gas-phase dissociation Si(CH2tBu)(OMe)3 → Si(CH2tBu)(OMe)2 + OCH3
functional: ωB97M-V//ωB97X-D3(BJ)
remark: not checked against measurements
BDE(0 K): 5.28 eV

the gas-phase dissociative ionization e⁻ + HfF → Hf⁺ + F + 2 e⁻
functional: r²SCAN-D4//ωB97X-D3(BJ)
remark: not checked against measurements; includes a large, rough spin-orbit shift; an atom's spin-orbit lowering may be too small
thermodynamic energy threshold E_thr at 0 K: 13.45 eV

amorphous HfO2 on amorphous InGa3Zn2O8, O atom (bonded to 2 Ga at 1.87 to 1.96 Å and 1 In at 2.24 Å; 2.7 Å from the defect's centre; 2.5 Å into the amorphous InGa3Zn2O8 from the interface) at an O vacancy (charge 0; 2.5 Å into the amorphous InGa3Zn2O8 from the interface) in a stack
functional: r²SCAN ΔSCF on HSE06 geometries
remark: atoms' shifts narrowly missed their lab check; one small model of the interface
E_B(O 1s, with defect) − E_B(O 1s, same atom without defect): 0.09 eV

gaseous BCl3(thf), name: trichloro(tetrahydrofuran)boron
functional: binary-encounter-Bethe (BEB) theory on Hartree-Fock orbitals with an ωB97M-V threshold
remark: not checked against measurements
peak value of the total electron ionisation cross-section Q_ion: 21.6 Å²
electron energy at which the ionization cross section peaks: 76 eV

Si (Fd-3m) with Te on 0.781% of the Si sites (3.9×10²⁰ cm⁻³), periodic array of neutral dopants, at the undoped r2SCAN lattice, no spin-orbit coupling
functional: TASK on r²SCAN geometries
remark: the same calculation in HSE06 missed its lab check
optical effective mass for the same electron doping modeled by a rigid Fermi-level shift in the undoped host: 0.349 m0
bare plasma energy for the same number of electrons in the rigid bands of the undoped host: 1.75 eV

a-InGaZnO4 model prepared by cooling at 3 K/ps, In atom (bonded to 5 O; 3.27 Å from the defect) at interstitial H (charge -1; as H on metal; nearest metals Zn at 1.6 Å, Zn at 1.7 Å, Ga at 2.7 Å, In at 2.9 Å and In at 3.3 Å)
functional: r2SCAN meta-GGA
remark: not checked against measurements; a learned potential made the glass; usually not the lowest form at this charge; without the cell's charged background, about 0.2 eV higher per unit of positive charge; with the core hole its sign may differ
initial-state indium 1s core-electron binding energy minus its mean value in the film without defects: -0.06 eV
In 1s binding energy shift in the initial-state approximation, relative to the same atom without the defect: -0.05 eV

gas-phase dissociative ionization e⁻ + Rh(MeCp)(CO) → Rh(CO) + MeCp⁺ + 2 e⁻
functional: B2GP-PLYP-D3(BJ)//ωB97X-D3(BJ)
remark: not checked against measurements; a ground state's spin is unsure
thermodynamic energy threshold E_thr at 0 K: 11.10 eV

a-InGaZnO (In:Ga:Zn = 10:1:1), O atom (bonded to 3 In; to 4 In without the defect; 2.55 Å from the defect) at interstitial H (charge +1; as a hydroxyl; nearest metals In at 2.5 Å, In at 2.6 Å, In at 2.7 Å, In at 2.9 Å and In at 3.1 Å)
functional: LAK on r²SCAN geometries
remark: such values missed their lab check; a learned potential made the glass; includes a lasting rearrangement of the glass
C_Q(¹⁷O): 3.75 MHz

decomposition of surface-bound CFO to surface-bound CF and oxygen adatom on Mo(110)
functional: harmonic transition-state theory on rev-vdW-DF2
remark: this method missed its lab check on barriers
log10 k_fwd (s⁻¹) at 200 °C: 9.7
log10 k_fwd (s⁻¹) at 300 °C: 10.2
log10 k_fwd (s⁻¹) at 400 °C: 10.6
common logarithm of the rate constant of the back reaction in s⁻¹ per site, at 300 °C and unit coverages: -3.5

polar orthorhombic (Pca21) ZrO2 with Sr on 6.25% of the cation sites and compensating vacancies on 3.12% of the O sites, (001) film at -2% biaxial strain, one quasi-random Zr30Sr2O62 cell, single domain, axis 1 the long one and 3 along the polarization as counted from fluorite
functional: r²SCAN+rVV10
remark: not checked against measurements
elastic stiffness C11: 388 GPa
elastic stiffness C22: 323 GPa
elastic stiffness C33: 362 GPa
elastic stiffness C23: 126 GPa
elastic stiffness C13: 129 GPa
elastic stiffness C12: 172 GPa

interstitial O near the a-HfO2/a-SiO2 interface, on the a-HfO2 side, 0.3 Å from interface 2, bonds: 2 O at charge +2, 1 Hf and 1 Si at charge -2
functional: HSE06 hybrid DFT
remark: one site in one model; shallow levels aren't counted; includes a wider rearrangement of the stack; probably a metastable form; its depth differs with its charge
stable defect charge at E_F − E_V = 0, with E_V that of a-HfO2: 2 e
q at E_F = E_CBM of amorphous HfO2: -2 e

gaseous Nb(OH)3⁻, doublet, anion of: trihydroxoniobium
functional: r²SCAN-D4//ωB97X-D3(BJ)
electronic energy of the S = 3/2 state relative to the S = 1/2 state: 0.05 eV

ZnO [P6_3mc], wurtzite-type, sheared along [-12-10] on (10-10) with the remaining stresses relaxed to zero
functional: r2SCAN meta-GGA
true stress in shear at 21% strain: 6.69 GPa
true stress in shear at 24.5% strain: 6.84 GPa
true stress in shear at 26.2% strain: 6.78 GPa
true stress in shear at 28% strain: 6.58 GPa

the aqueous reaction HF + Si(NH2)2(NHSiH3)2 → NH3 + SiF(NH2)(NHSiH3)2, undissociated molecules at 1 mol/L in pure water, no explicit solvent
functional: PBE0-D3(BJ)/SMD//B3LYP-D4
remark: checked against only a few measurements; the continuum hydrates HF too weakly
Δ_rG(25 °C): -88.8 kJ/mol

gaseous WPhCl5⁻, doublet, anion of: pentachloro(phenyl)tungsten
functional: ωB97X-D3(BJ)
lowest spin population on an individual chlorine atom from Hirshfeld analysis: -0.01
highest Hirshfeld-partitioned spin population at a single Cl center: 0.07

HN(CH3)2 formation on Al/Ir-terminated IrAl(110) via Al(N(CH3)2) + H → Al + HN(CH3)2 (all species adsorbed)
functional: rev-vdW-DF2
remark: this method puts whole depositions too far uphill
reaction energy for separately adsorbed reactants and products: 0.81 eV

otherwise clean Si0.5Ge0.5(001)-(2×1) strained to the Si lattice constant (−2.0%), reaction Cl* + H* → HCl(g) (recombinative desorption) at neighbouring atoms of two dimers in one row (Ge-Cl and Ge-H), 2.36 nm² simulation cell
functional: r²SCAN+rVV10
remark: one random arrangement of the alloy
zero-point energy correction to the reaction energy to the separated products: -0.06 eV

non-defective In–O linkage near the a-SiO2/a-InGaZnO4 heterointerface (model 2), 0.4 Å into the amorphous SiO2 from interface 1, total charge 0, reaction: among the atoms of In-O + HCl, a step that breaks In-O, In-O and In-O and forms In-O, In-O, In-Cl and Zn-O
functional: HSE06 hybrid DFT
remark: one path at one site in one model; an end point may not be fully relaxed; may include a change elsewhere in the stack; the path dips below its end; not checked against measurements
final-state energy on the reaction path, measured from the unreacted neutral site and isolated HCl: 1.10 eV

hydroxylated monoclinic HfO2(-111) with terminal and bridging OH densities of 2.3 and 2.3 nm⁻² respectively, band of the bend of OH bonded to Hf (the higher in wavenumber of 2 such; one mode per cell) at the reacting site after the step O-H* + HfI4 → O-HfI3* + HI, slab model with a cell area of 1.3 nm²
functional: rev-vdW-DF2
remark: such values missed their lab check in r2SCAN+rVV10; the product may have lower forms
wave number (harmonic): 696 cm-1

non-crystalline TiO2 with 4.1 surface OH groups per square nanometer, reaction OH* + BuSH → SBu* + H2O (BuSH = butanethiol), 1.46 nm² periodic slab model
functional: optB88-vdW//r²SCAN+rVV10
remark: r2SCAN+rVV10 missed its lab check on barriers; one patch of a glass that a learned potential made
reaction barrier from the adsorbed state: 0.42 eV
E_TS − E(separated reactants): -0.81 eV

W_Mo in MoSi2(112) (tetragonal, Si-terminated, site depth 5.0 Å)
functional: rev-vdW-DF2
height of the tungsten atom over the uppermost atoms of the pristine surface: -5.04 angstrom
off-center displacement of W: 0.00 angstrom
closest tungsten–silicon contact distance: 2.57 angstrom
Bader charge on W: 0.05 e
maximal displacement magnitude among host atoms: 0.06 angstrom

intermediate of the gas-phase ligand exchange BCl3 + Al(N(CH3)2)3 → BCl2N(CH3)2 + Al(N(CH3)2)2Cl, spin singlet, original and newly formed bonds coexisting
functional: PBE0-D3(BJ)//ωB97X-D3(BJ)
remark: not checked against measurements
enthalpy relative to the separated reactants at 298 K: -172.1 kJ/mol

the reaction SiFI* → SiF* + I* on Si-terminated IrSi(011) (axes b < a < c)
functional: harmonic transition-state theory on optB88-vdW//rev-vdW-DF2
remark: the same calculation in rev-vdW-DF2 missed its lab check on barriers; the saddle has no imaginary mode on a rigid slab
log10 k_fwd (s⁻¹) at 200 °C: 7.1
log10 k_fwd (s⁻¹) at 300 °C: 8.0
log10 k_fwd (s⁻¹) at 400 °C: 8.7
common logarithm of the rate constant of the back reaction in s⁻¹ per site, at 300 °C and unit coverages: 8.7

the gas-phase ion-pair formation e⁻ + ZnH(hmds) → Zn(hmds)⁺ + H⁻ + e⁻, hmds: bis(trimethylsilyl)amido
functional: B2GP-PLYP-D3(BJ)//ωB97X-D3(BJ)
remark: not checked against measurements
thermodynamic energy threshold E_thr at 0 K: 10.23 eV